Computed values

diamond cubic silicon in Fd-3m by HSE06+BSE → optical reflectance for 589 nm light 36.89 %, n(589 nm) 4.094; vs lab value: refractive index = 3.5 (at 1300 nm)
PbAg2BaSSe3 in Cm, fixed BaAg2GeSSe3 cell by DFT-PBEsol → optical reflectance for 589 nm light 28.10 %, n(589 nm) 2.969, Im(ñ) at 589 nm 0.874, n(193 nm) 1.470, Im(ñ) at 193 nm 1.896
Cu2AgO4 in Imma, (010)-plane biaxial strain: -1.5%, cell clamped out of plane by DFT-r2SCAN → optical reflectance for 589 nm light 36.26 %, n(589 nm) 2.870, Im(ñ) at 589 nm 1.742, n(193 nm) 1.704, Im(ñ) at 193 nm 1.063
FeMgSe in P-3m1 by rev-vdW-DF2 → optical reflectance for 589 nm light 32.10 %, n(589 nm) 2.271, Im(ñ) at 589 nm 1.637, n(193 nm) 2.117, Im(ñ) at 193 nm 1.820
antiperovskite InSc3N by TPSS → optical reflectance for 589 nm light 49.83 %, n(589 nm) 3.960, Im(ñ) at 589 nm 2.640, n(193 nm) 1.128, Im(ñ) at 193 nm 1.958
NiTaGe in Pnma by TPSS → optical reflectance for 589 nm light 50.24 %, n(589 nm) 3.732, Im(ñ) at 589 nm 2.759, n(193 nm) 2.139, Im(ñ) at 193 nm 2.298
boron monosulfide (BS) in Fmm2 by HSEsol → optical reflectance for 589 nm light 17.93 %, n(589 nm) 2.469, Im(ñ) at 589 nm 0.000, n(193 nm) 4.050, Im(ñ) at 193 nm 0.641
ordered HfV3Si0.5Ge1.5 in C2 by DFT-r2SCAN → optical reflectance for 589 nm light 54.90 %, n(589 nm) 3.307, n(193 nm) 1.964, Im(ñ) at 193 nm 2.294
SrMgSn2Se4 in Cmmm, +3% biaxial strain in the (100) plane, other dimensions held by r2SCAN-L → optical reflectance for 589 nm light 49.14 %, n(589 nm) 3.969, Im(ñ) at 589 nm 2.554, n(193 nm) 1.521, Im(ñ) at 193 nm 1.729
zinc telluride (ZnTe) in P63/mmc, 4 GPa by vdW-DF2 → optical reflectance for 589 nm light 33.10 %, n(589 nm) 3.503, Im(ñ) at 589 nm 0.817, n(193 nm) 1.173, Im(ñ) at 193 nm 1.761; vs lab value: ZnTe (F-43m) at ambient pressure: refractive index = 3.1 (single crystal, at 590 nm)
Ir2MoCr in P2/m by DFT-PBEsol → optical reflectance for 589 nm light 64.05 %, n(589 nm) 5.174, n(193 nm) 1.028
tungsten diarsenide (WAs2) in C2/m, biaxial ε∥ = +1.2%, (100) plane by DFT-r2SCAN → optical reflectance for 589 nm light 46.06 %, n(589 nm) 4.328, Im(ñ) at 589 nm 1.926, n(193 nm) 1.889, Im(ñ) at 193 nm 3.061
ordered Mg0.5Zn0.5GaAlO4 in Imm2, biaxial ε∥ = -1.5%, (001) plane by G0W0+BSE → optical reflectance for 589 nm light 8.991 %, n(589 nm) 1.857
AgCaSb in Pnma, biaxial ε∥ = +1.5%, (001) plane by DFT-PBEsol → optical reflectance for 589 nm light 48.55 %, n(589 nm) 4.590, Im(ñ) at 589 nm 2.106, n(193 nm) 1.239, Im(ñ) at 193 nm 1.774
NiRu7 in P-6m2, -1.5% biaxial strain in the (10-10) plane by DFT-r2SCAN → optical reflectance for 589 nm light 69.55 %, n(589 nm) 4.912, Im(ñ) at 589 nm 5.438, n(193 nm) 0.789, Im(ñ) at 193 nm 2.706
Mo3V in Fm-3m, 5 GPa by DFT-PBEsol → optical reflectance for 589 nm light 57.48 %, n(589 nm) 3.614, Im(ñ) at 589 nm 3.565, n(193 nm) 0.795, Im(ñ) at 193 nm 2.902
GaSb3S3Te3 in Pm, -1% uniaxial strain along [010] by r2SCAN+rVV10 → optical reflectance for 589 nm light 53.84 %, n(589 nm) 4.627, Im(ñ) at 589 nm 2.904, n(193 nm) 1.204, Im(ñ) at 193 nm 1.715
NiSi2P3 in Cm by OFR2 → optical reflectance for 589 nm light 38.21 %, n(589 nm) 3.455, Im(ñ) at 589 nm 1.587, n(193 nm) 1.572, Im(ñ) at 193 nm 2.619
niobium (Nb) in Im-3m, biaxial ε∥ = -1.6%, (110) plane by rev-vdW-DF2 → optical reflectance for 589 nm light 57.51 %, n(589 nm) 3.237, Im(ñ) at 589 nm 3.538, n(193 nm) 0.709, Im(ñ) at 193 nm 2.797; vs lab value: unstrained Nb (Im-3m): refractive index = 2.93 (at 551 nm)
Ru3Co2Al5 in P2/m by DFT-r2SCAN → optical reflectance for 589 nm light 44.31 %, n(589 nm) 2.671, n(193 nm) 2.545, Im(ñ) at 193 nm 1.568
silver indium telluride (AgInTe2) in Pca21 by DFT-PBEsol → optical reflectance for 589 nm light 35.52 %, n(589 nm) 3.359, Im(ñ) at 589 nm 1.356, n(193 nm) 1.266, Im(ñ) at 193 nm 1.989; vs lab value: AgInTe2 (chalcopyrite, I-42d): refractive index = 3.4
Cu2EuBaSe2F2 in P4mm by DFT-PBEsol → optical reflectance for 589 nm light 24.54 %, n(589 nm) 2.922, Im(ñ) at 589 nm 0.328, n(193 nm) 2.323, Im(ñ) at 193 nm 2.288
cobalt monoboride (CoB) in Pnma, biaxial ε∥ = +1.5%, (100) plane by AM05 → optical reflectance for 589 nm light 61.17 %, n(589 nm) 2.744, Im(ñ) at 589 nm 3.775, n(193 nm) 2.086, Im(ñ) at 193 nm 1.964
SnCd3F2 in Cmcm, 1 GPa by DFT-PBEsol → optical reflectance for 589 nm light 54.51 %, n(589 nm) 1.955, Im(ñ) at 589 nm 2.908, n(193 nm) 0.763, Im(ñ) at 193 nm 1.328
PtTl2F6 in P-3m1, +1.5% uniaxial strain along [1-100] by DFT-r2SCAN → optical reflectance for 589 nm light 12.33 %, n(589 nm) 2.082, Im(ñ) at 589 nm 0.000, n(193 nm) 2.355, Im(ñ) at 193 nm 0.906
magnesium aluminate spinel, +1.5% [111] uniaxial strain, lateral dimensions fixed by DFT-HSE06 → optical reflectance for 589 nm light 5.845 %, n(589 nm) 1.638, Im(ñ) at 589 nm 0.000, n(193 nm) 1.802, Im(ñ) at 193 nm 0.000; vs lab value: unstrained MgAl2O4 (Fd-3m): refractive index = 1.72 (mean index)
CuAl2-type dichromium boride, under uniaxial strain of +2% in the [001] direction by WC → optical reflectance for 589 nm light 55.58 %, n(589 nm) 3.557, Im(ñ) at 589 nm 3.357, n(193 nm) 1.355, Im(ñ) at 193 nm 2.215
Ti3WS4Se4 in R3m by DFT-PBEsol → optical reflectance for 589 nm light 34.29 %, n(589 nm) 2.421, Im(ñ) at 589 nm 1.742, n(193 nm) 1.606, Im(ñ) at 193 nm 1.820
Zn5Cu in Cmmm by DFT-r2SCAN → optical reflectance for 589 nm light 82.72 %, n(589 nm) 1.569, Im(ñ) at 589 nm 5.451, n(193 nm) 0.474, Im(ñ) at 193 nm 1.946
ordered TiW0.5Mo0.5S4 in Pmm2 by DFT (LDA) → optical reflectance for 589 nm light 33.34 %, n(589 nm) 3.627, n(193 nm) 1.494, Im(ñ) at 193 nm 1.897
niobium disulfide (NbS2) in P-6m2 by DFT (LDA) → optical reflectance for 589 nm light 27.10 %, n(589 nm) 3.152, Im(ñ) at 589 nm 0.236, n(193 nm) 1.759, Im(ñ) at 193 nm 2.155
PbSnSeTe in P4/nmm, biaxial ε∥ = -1.5%, (001) plane by rev-vdW-DF2 → optical reflectance for 589 nm light 64.08 %, n(193 nm) 1.293, Im(ñ) at 193 nm 1.729